Formula & Space group & System & Method & Remark & Result \\
\hline
Hf$_{2}$SiAsTe$_{2}$ & P$\bar{4}$m2 & - & LDA & - & lowest optical phonon at the zone centre (negative if imaginary) 63.33 cm⁻¹ \\
Rb$_{8}$SiGeO$_{8}$ & P1 & - & MACE-MPA-0 (machine-learned potential) & - & bulk modulus 33 GPa \\
Rh$_{4}$Fe & I4/mmm & - & r²SCAN & not the ground state & lattice constant a 2.704 Å; lattice constant c 18.51 Å \\
Rh$_{6}$ScP$_{4}$ & P$\bar{6}$ & ruthenium incorporated on the rhodium sublattice (11-fold site), 1 in 18 & optB88-vdW & - & density of states within about 0.4 eV of the Fermi level 0.479 states/eV per atom \\
Zn$_{3}$Ti$_{2}$Hf(101) slab & P4/mmm & 12.0 Å film & r²SCAN & - & surface energy 2.13 J/m2 \\
HgAg$_{2}$GeS$_{2}$Te$_{2}$ & Fmm2 & - & HLE17 & - & density of states within about 0.4 eV of the Fermi level 0.095 states/eV per atom \\
Ti$_{3}$Se$_{4}$ & P6$_{3}$/m & carbon incorporated on the selenium sublattice (6-fold site), 1 in 16 & GGA-PBEsol & - & substitution energy 2.41 eV \\
Ru$_{3}$IrO$_{8}$ & Immm & - & r²SCAN & - & mean distance from Ir to its 6 nearest neighbours 1.976 Å \\
Sn$_{2}$Ti$_{2}$ZrS$_{10}$ & C2/m & free-standing 2D crystal, 1 layer & HSE06+D3(BJ) & - & ionization potential 7.04 eV \\
MoP & - & thin (110)-oriented layer, about 8 Å thick, with N for the outermost P & r²SCAN & - & work function 3.83 eV \\
FeLiCs$_{2}$Cl$_{6}$(110) slab & Fm$\bar{3}$m & 14.1 Å film & r²SCAN & not the ground state & ionization potential 6.86 eV \\
In$_{3}$BN$_{4}$ & P6$_{3}$mc & - & GGA-PBEsol & - & elastic constant C33 343.2 GPa; elastic constant C44 72.21 GPa; Poisson's ratio (Hill average) 0.302 \\
ordered Sn$_{0.5}$Ge$_{0.5}$N & Ima2 & - & AFQMC & - & cohesive energy 4.273 eV/atom \\
IrKCs$_{2}$O$_{6}$ & Fm$\bar{3}$m & chlorine incorporated on the oxygen sublattice, 1 in 24 & r²SCAN & - & net spin moment of the cell 1 μB; largest spin moment on one atom 0.355 μB \\
CsK2Au2 & Cmc21 & (100) surface, 7.7 Å film & GGA-PBEsol & - & surface energy 0.16 J/m2 \\
BiLuO$_{3}$(100) slab & Pnma & 12.2 Å film & GGA-PBEsol & - & surface energy 0.91 J/m2 \\